## α-cristobalite SiO2(101) slab with 4.9 single Si–OH groups per square nanometer of surface, reaction Mg-O-H* + LaCp3 → Mg-O-La(C5H5)2* + CpH (next cycle's ligand exchange; following O-H* + MgCp2 → O-Mg(C5H5)* + CpH and then O-Mg(C5H5)* + H2O → O-Mg(OH)* + CpH; the grafted Mg is bonded to two O and one OH of the surface), 1.63 nm² supercell
r2SCAN+rVV10 results
remark: not checked against measurements; the reference surface relaxed to a lower form; the starting fragment isn't quite the equation's
adsorption energy prior to reaction (negative values indicate binding): -1.46 eV
reaction energy after byproduct desorption, relative to the separated reactants: -1.08 eV
energy of the adsorbed products relative to the separated reactants, prior to desorption: -1.47 eV
energy of desorption of the volatile reaction product: 0.39 eV

## α-Al2O3(0001) bearing 15.3 bridging OH per nm² (hydroxylated), reaction O-H* + AlH3(NMe3) → O-AlH2(NMe3)* + H2 (first ligand exchange), 1.37 nm² supercell
rev-vdW-DF2//r2SCAN+rVV10 results
remark: not checked against measurements
adsorption energy prior to reaction (negative values indicate binding): -1.08 eV
reaction energy after byproduct desorption, relative to the separated reactants: -1.50 eV
reaction energy ΔE at the best site sampled, with reactants and products at infinite separation: -1.78 eV
energy of the adsorbed products relative to the separated reactants, prior to desorption: -1.60 eV
energy of desorption of the volatile reaction product: 0.09 eV

## Ge(111), with one H on each top Ge atom, etch step (*Ge)3GeBr + HF(g) → (*Ge)2GeBrF + *GeH (HF breaking the Ge-Ge back bond), 1.25 nm² cell
ωB97M-V//r2SCAN+rVV10 results
remark: not checked against measurements
pre-reaction adsorption energy, negative for a bound state: -0.25 eV
ΔE_rxn (separated reactants → product): 0.65 eV

## hydroxylated (110) face of rutile SnO2 with 4.7 terminal OH and 4.7 bridging OH per nm², reaction O-H* + AlMe3 → O-AlMe2* + CH4 (first ligand exchange), 1.29 nm² surface cell
rev-vdW-DF2//r2SCAN+rVV10 results
remark: not checked against measurements; other bonds change too; sensitive to the slab's thickness
adsorption energy prior to reaction, negative for binding: -1.07 eV
net reaction energy including product desorption, from separated reactants to separated products: -2.70 eV
ΔE_rxn from the separated reactants to the adsorbed products, prior to desorption: -2.88 eV
desorption energy of the volatile product: 0.18 eV

## adsorbate-free Si(001)-(2 × 1), reaction SiHCl3(g) → SiCl3* + H* (dissociative adsorption) at facing atoms of two dimer rows (bare Si and bare Si), 2.36 nm² supercell
HSE06-D3(BJ)//r2SCAN+rVV10 results
remark: not checked against measurements; a bare dimer is flat rather than buckled in some state
adsorption energy prior to reaction (negative values indicate binding): -0.60 eV
product energy relative to the isolated reactants: -2.34 eV

## β-Si3N4(0001) surface with 6.0 NH2/nm² and 6.0 NH/nm², reaction N-SiH(NH2)2* + NH3 → N-Si(NH2)3* + H2 (co-reactant's ligand exchange; following N-H* + SiH2Cl2 → N-SiH2Cl* + HCl and then N-SiH2Cl* + NH3 → N-SiH2(NH2)* + HCl and then N-SiH2(NH2)* + NH3 → N-SiH(NH2)2* + H2; the grafted Si is bonded to one NH of the surface), 1.50 nm² supercell
HSE06-D3(BJ)//r2SCAN+rVV10 with a ωB97M-V cluster correction results
remark: not checked against measurements
adsorption energy prior to reaction (negative values indicate binding): -0.35 eV
reaction energy after byproduct desorption, relative to the separated reactants: -0.48 eV
energy of the adsorbed products relative to the separated reactants, prior to desorption: -0.56 eV
energy of desorption of the volatile reaction product: 0.08 eV

## a-Ta2O5 surface, OH coverage 4.7 nm⁻², reaction O-AlMe(OiPr)* + H2O → O-Al(OH)(OiPr)* + CH4 (co-reactant's ligand exchange; following O-H* + AlMe2(OiPr) → O-AlMe(OiPr)* + CH4; the grafted Al is bonded to one O and one OH of the surface), 1.27 nm² surface cell
rev-vdW-DF2//r2SCAN+rVV10 results
remark: not checked against measurements; one patch of a glass that a learned potential made
adsorption energy prior to reaction, negative for binding: -0.70 eV
net reaction energy including product desorption, from separated reactants to separated products: -1.27 eV
overall reaction energy at the best site found, separated reactants to separated products: -1.37 eV
ΔE_rxn from the separated reactants to the adsorbed products, prior to desorption: -1.47 eV
desorption energy of the volatile product: 0.20 eV

## clean GaAs(110), etch step *Ga + *AsH2 + HF(g) → *Ga-F + AsH3(g) (HF turning AsH2 into AsH3; once the site has reacted with 2 HF), 1.35 nm² surface cell
RPBE//r2SCAN+rVV10 results
remark: not checked against measurements
pre-reaction adsorption energy (negative = favorable): 0.11 eV
reaction energy ΔE_r (free reactants → free products): 0.19 eV
energy of the separated products relative to the separated reactants for the best site found: -0.33 eV
ΔE (separated reactants → adsorbed products): -0.09 eV

## bare anatase TiO2(001), etch step CHF3(g) → CF2 (near the surface, with no covalent bond to it) + F (on 1 Ti) + H (on 1 O), with the surface's Ti-O parted (CHF3 breaking its C-F bond), 1.28 nm² cell
HSE06-D3(BJ)//r2SCAN+rVV10 results
remark: not checked against measurements; the surface is metastable, as it has a lower form
pre-reaction adsorption energy, negative for a bound state: -0.56 eV
ΔE_rxn (separated reactants → product): -0.06 eV

## hydroxylated monoclinic HfO2(-111), with 2.3 terminal OH and 2.3 bridging OH per nm², reaction O-H* + SiH2Me2 → O-SiHMe2* + H2 (first ligand exchange), 1.31 nm² cell
HSE06-D3(BJ)//r2SCAN+rVV10 results
remark: not checked against measurements
adsorption energy prior to reaction (negative values indicate binding): -0.85 eV
reaction energy ΔE at the best site sampled, with reactants and products at infinite separation: -1.48 eV

## InN(000-1):H, reaction SiH4(g) + H* → SiH3* + H2(g) (exchange with a surface group; the molecule's H atom bonds to the surface group's H atom, and the rest of the molecule stays on the surface) at a surface N atom, θ(H) = 3/4, in-plane cell area 1.30 nm²
HSE06-D3(BJ)//r2SCAN+rVV10 results
remark: not checked against measurements
adsorption energy prior to reaction, negative for binding: -0.85 eV
net reaction energy including product desorption, from separated reactants to separated products: -0.43 eV
ΔE_rxn from the separated reactants to the adsorbed products, prior to desorption: -0.56 eV
desorption energy of the volatile product: 0.13 eV

## H-covered Si(001)-2×1, reaction GeH3SiH3(g) + H* → SiH3* + GeH4(g) (exchange with a surface group; the molecule's Si atom gives one of its own H atoms to the leaving group, and takes the surface's) at a surface Ge atom next to Si, 2.36 nm² cell
rev-vdW-DF2//r2SCAN+rVV10 results
remark: not checked against measurements
adsorption energy prior to reaction (negative values indicate binding): -0.38 eV
reaction energy after byproduct desorption, relative to the separated reactants: -0.31 eV
energy of the adsorbed products relative to the separated reactants, prior to desorption: -0.46 eV
energy of desorption of the volatile reaction product: 0.15 eV